At the PET-MAD-S 1.6 (machine-learned potential) level, AuBaZn₃ [I4mm] shows a lowest optical phonon frequency at Γ (imaginary shown as negative) of 58.99 cm-1.
According to SevenNet-l3i5 (machine-learned potential), Cu2TlAlSe3S [P1] has a formation energy per atom of -0.46 eV per atom.
According to PBEsol+D3(BJ), AsNaSn [P6₃mc] has a compression modulus of 34 GPa.
According to DFT-PBEsol, Sr2CuIrIn4 [Amm2] has a ΘD (elastic) of 222.9 K.
According to HSE12s, GaTaV [Imma] has a lowest optical phonon frequency at Γ (imaginary shown as negative) of 115.4 cm-1.
At the DFT (LDA) level, AlCW₂ [P6₃/mmc] (in the Ti₂AlC lattice) shows a calculated energy band gap of 0.00 eV.
At the PET-OMAD-S (machine-learned potential) level, Al₃Bi₂Ga₂P₃ [Imm2] shows a formation energy per atom of -0.18 eV per atom.
According to vdW-DF2, NiAs-type barium oxide (under biaxial strain of +2% in the (10-10) plane) has an atomic volume of 22.7 Å^3/atom.
According to MACE-MPA-0 (machine-learned potential), Au₂LaZn₂ [I4/mmm] (+1.5% [001] uniaxial strain) has a lowest optical phonon frequency at Γ (imaginary shown as negative) of 51.63 cm-1.
At the r2SCAN+D3(BJ)-ATM level, C₃Cd₂N₆Zn [C2/m] shows an atomic volume of 12.2 Å^3/atom.
According to DFT (LDA), ordered ZnS₀.₇₅Se₀.₂₅ [I4/mmm] has a D(E) averaged from about 0.2 eV below to about 0.2 eV above EF of 0.305 states/eV per atom.
At the SevenNet-l3i5 (machine-learned potential) level, CaHfLa₂O₆ [R3] shows a lowest optical phonon frequency at Γ (imaginary shown as negative) of 103.5 cm-1.
According to GFN1-xTB (tight binding), Ga3AlPAs3 [R3m] (remark: without LO-TO splitting) has a highest-frequency Γ mode without LO–TO splitting of 341 cm-1.
At the DFT-HSE06 level, CaIrLa [P3m1] shows an atomic volume of 33.4 Å^3/atom.
At the SOGGA level, BInN₄Sc₂ [Pm] shows an effective mass of electrons of 0.20 m₀.
According to DFT-r2SCAN, Br₄HgPbTl₂ [C2/m] has an a-axis lattice constant of 13.86 Å, a cell length b of 4.531 Å, a length of lattice vector c of 9.458 Å, a density ρ of 6.829 g/cm^3, a ⟨dNN⟩ of 3.131 Å and a β (conventional cell) of 111.5 degrees.
At the MACE-MPA-0 (machine-learned potential) level, ordered CuS₀.₂₅Se₀.₂₅Te₀.₅ [P3m1] (remark: without LO-TO splitting) shows a highest-frequency Γ mode without LO–TO splitting of 252 cm-1.
According to PET-OMat-S (machine-learned potential), Ag₂CdGeS₂Te₂ [Fmm2] has a lowest optical phonon frequency at Γ (imaginary shown as negative) of 21.31 cm-1.
At the DFT-PBEsol level, SrCaCd4O6 [C2] shows a G_VRH of 53.85 GPa, a Young's modulus (Voigt–Reuss–Hill average) of 141.4 GPa, a largest normal-mode wavenumber at the simulation cell's Brillouin-zone center of 460.4 cm-1, a SrCa₅O₆–SrCd₅O₆ mixing energy (C2/m endmembers as reference) of -8.510 meV/atom, a VRH Poisson's ratio of 0.313 and an isotropic aggregate VP of 5.365 km/s.
According to DFT-HSE06, Ba₂Lu₂O₅ [P4/mmm] has a calculated energy band gap of 3.44 eV.
At the N12 level, Cu₃W [Pm-3m] (in the WRu₃ lattice) shows a D(E) averaged from about 0.2 eV below to about 0.2 eV above EF of 1.762 states/eV per atom, a ⟨vF⟩ of 1.922 10⁵ m/s and a highest spin moment of any atom of 0.000 Bohr magnetons.
At the optPBE-vdW level, F₅KORb₂Zr [I4mm] shows an atomic volume of 19.7 Å^3/atom.
At the HSEsol level, HfIr [P4/mmm] shows a calculated energy band gap of 0.00 eV.
According to DFT-r2SCAN, GeLi₂O₄Rb₂ [C2/m] (in the Rb₂Li₂PbO₄ lattice) has a ⟨dNN⟩ of 2.119 Å and a ⟨d⟩ from the Ge site to its 6 NNs of 2.066 Å.
At the MS0 level, B₆Cr₃Mo₂W [C2] shows a formation energy per atom of -0.30 eV per atom.
At the optPBE-vdW level, Bi2STeI2 [P3m1] (remark: without LO-TO splitting) shows a highest-frequency Γ mode without LO–TO splitting of 214 cm-1.
According to MACE-MPA-0 (machine-learned potential), Ba₂LaO₆Ta [R-3] ((10-10) plane strained biaxially by +2.4%, remaining dimensions unchanged) (remark: without LO-TO splitting) has a highest-frequency Γ mode without LO–TO splitting of 701 cm-1.
At the DFT-PBEsol level, NaO [P63/mmc] (at 4.5 GPa) shows a static εr of 6.0.
At the HSE06+BSE level, ordered Ga₀.₅Al₀.₅BN₂ [R3m] (pressure: 5 GPa) shows a ground-state direct-exciton binding energy of 0.454 eV, a lowest dipole-allowed exciton energy of 4.478 eV and an index of refraction n at a wavelength of 589 nm accounting for electron-hole attraction of 2.217.
At the DFT-HSE06 level, tin telluride [Pnma] (pressure: 1 GPa) shows a calculated lowest direct band-gap energy E_dir of 0.867 eV. When SnTe (Fm-3m) at ambient pressure is measured, the band gap is 0.18 eV.
At the r2SCAN+D3(BJ) level, BiSbAs2 [R3m] (+0.5% uniaxial strain along [1-100]) shows an a-axis lattice constant of 4.028 Å, a length of lattice vector c of 24.06 Å, a density ρ of 7.105 g/cm^3, a ⟨dNN⟩ of 2.743 Å, a shortest bond length from As to its first coordination sphere of 2.713 Å and a d_max from As to its first coordination shell of 2.778 Å.
At the optB86b-vdW level, C₂VW [P-6] shows a formation energy per atom of 0.02 eV per atom.